{"compound": "tetragonal (P42/nmc) ZrO2 with Al on 12.5% of the cation sites and compensating vacancies on 3.12% of the O sites, with the dopants filling adjacent cation planes in turn, normal to the polar phase's c axis", "system": "stress-free, Zr28Al4O62 cell", "method": "GGA-PBEsol", "remark": "not checked against measurements; the atoms moved further after the cell was relaxed, which leaves some stress", "shortest edge of the pseudocubic cell [Å]": 5.025, "middle edge of the pseudocubic cell [Å]": 5.054, "longest edge of the pseudocubic cell [Å]": 5.161}
{"compound": "Co", "space_group": "#225", "system": "interstitial S diffusion, ferromagnetic, highest transition state on the 3D diffusion path, S with 4 Co neighbors", "method": "RPBE", "Bader charge of S [e]": -0.54, "Bader volume of S [Å³]": 12.4, "magnetic moment of S [μB]": 0.02, "change in total magnetic moment from the perfect crystal [μB]": -4.1}
{"compound": "c-BN", "system": "pair made of substitutional O on the N site and substitutional S on the N site, charge +1, spin 1/2, about Cs symmetry, nucleus: B with 4 N at 1.55 to 1.58 Å, 2.3 Å from the atom with the most spin, mean of 2 alike", "method": "r2SCAN on HSE06 geometries", "remark": "this charge is never the stable one", "quadrupole coupling eQVzz/h of ¹¹B [MHz]": -0.37, "net spin on the atom (in its Voronoi cell) [electrons]": 0.022}
{"compound": "HfZrO4", "space_group": "Pc", "system": "Y on Zr's site next to a vacancy of O, on the O site with 1 Hf + 2 Zr neighbours at a mean 2.11 Å, net spin 0 μB at charge -1 and 1 μB at charge -2, in a metastable form at charge -1", "method": "DD-r2SCAN", "remark": "one charge is never the lowest (negative U); the pair isn't bound at some charges; such values missed their lab check", "relaxation energy (charge -1, from the geometry of charge -2) [eV]": 0.94, "Huang Rhys factor (charge -1, from the geometry of charge -2)": 24, "effective phonon energy (charge -1, along the -1/-2 configuration coordinate) [meV]": 31, "relaxation energy (charge -2, from the geometry of charge -1) [eV]": 0.79, "Huang Rhys factor (charge -2, from the geometry of charge -1)": 20, "effective phonon energy (charge -2, along the -1/-2 configuration coordinate) [meV]": 30}
{"compound": "surface-chlorinated monoclinic HfO2(-111), Cl coverage 2.3 terminal + 6.9 bridging per nm²", "system": "one impact of a neutral 25 eV Ar atom, incident along the normal, aimed at a point 0.1 Å from the middle of the widest gap between the top atoms, trajectory axis 0.14 Å from O sitting 0.6 Å below the top and 1.89 Å from Hf sitting 0.1 Å below the top, slab temperature 0 K, depth below the host's uppermost atom (above it counts as negative)", "method": "r2SCAN molecular dynamics", "remark": "the total energy wasn't well conserved; one trajectory, not a mean", "gain in potential energy (at 305.7 fs) [eV]": 11.54, "gain in potential energy (at 515.7 fs) [eV]": 8.14}
{"compound": "reaction AlH3(N(CH3)3)* → AlH2(N(CH3)3)* + H* on Rh(111) precovered with 1.9 acac per nm²", "system": "1.57 nm² cell, acac: acetylacetonate", "method": "harmonic transition-state theory on optB88-vdW//rev-vdW-DF2", "remark": "the same calculation in rev-vdW-DF2 missed its lab check on clean surfaces' barriers; may be too fast, as any rise to the separated fragments isn't counted", "log10 of the reaction probability per collision from the gas (300 °C, if the layer doesn't block it)": 0.0}
{"compound": "nitrided SiO2/4H-SiC(11-20)", "system": "C atom (bonded to 1 C at 1.67 Å and 3 Si at 1.93 to 1.94 Å; bonded to the added C; 5.1 Å into the 4H-SiC from the interface) at C on Si's site (charge 0; 3.7 Å into the 4H-SiC from the interface) in a stack", "method": "r2SCAN ΔSCF on HSE06 geometries", "remark": "atoms' shifts narrowly missed their lab check; one small model of the interface", "core-level C 1s binding-energy shift (relative to the same atom without the defect) [eV]": 0.64}
{"compound": "H interstitial near the Si2N2O–Si(001) interface", "system": "host a-Si2N2O, depth from interface 2: 0.4 Å, bonded neighbors: 1 N at q = +1, 1 N at q = -1", "method": "HISS", "remark": "one site in one model; shallow levels aren't counted", "stable charge across the gap of Si [e]": 1}
{"compound": "amorphous In-Zn oxide (In:Zn = 1:1)", "system": "In atom (bonded to 6 O; 3.89 Å from the defect) at an O vacancy with one H 2.0 Å away (charge -1; as H on metal; the missing O was bonded to 1 In and 3 Zn; the metals nearest to the vacant site are In at 1.6 Å, Zn at 1.9 Å, Zn at 2.1 Å, Zn at 2.6 Å and Zn at 3.3 Å)", "method": "r2SCAN meta-GGA", "remark": "not checked against measurements; a learned potential made the glass; it may ionize in a larger cell; metals trap two of the electrons, and in HSE06 such forms are almost never as stable as charge +1; without the cell's charged background, about 0.2 eV higher per unit of positive charge; with the core hole its sign may differ", "initial-state In 1s binding-energy shift (relative to its element's mean in the defect-free film) [eV]": -0.47, "initial-state In 1s binding-energy shift (relative to the same atom without the defect) [eV]": -0.09}
{"compound": "α-cristobalite SiO2(101) with 4.9 single silanols per nm²", "system": "band of the C-C stretch of CH3 bonded to C (mixed with the antisymmetric N-C stretch of CH2 bonded to C and N; rock of CH3 bonded to C; one mode per cell) at the reacting site after the step O-SiMe3* + SiH2(NEt2)2 → O-SiH2(NEt2)* + SiMe3(NEt2) (earlier: SiMe3(NMe2) binds at O-H and loses NMe2 as HNMe2), 1.6 nm² cell", "method": "r2SCAN+rVV10", "remark": "the product may have lower forms", "mean length of the stretching bonds [Å]": 1.522, "Cartesian force constant between the bond's two atoms (along the bond) [eV/Å²]": 18.3, "share of the named motion in the band [%]": 34}
{"compound": "clean aluminum (111) surface", "system": "ordered monolayer of the alcohol C8H18O (R-OH → RO* + ½ H2, R = octyl), molecular coverage 3.63 nm⁻², 1 per periodic cell", "method": "rev-vdW-DF2", "remark": "this kind of calculation missed its lab check", "monolayer thickness (from the uncoated surface's top atom to the molecules', not counting H) [Å]": 8.6}
{"compound": "Ni", "space_group": "#225", "system": "freestanding 1.84 nm (110) film, 15-atomic-layer-thick film", "method": "r2SCAN on rescaled PBEsol geometries", "remark": "not checked against measurements", "excess energy over the bulk crystal (0 K) [eV/atom]": 0.179, "excess energy per nominal surface area (0 K) [J/m²]": 2.52}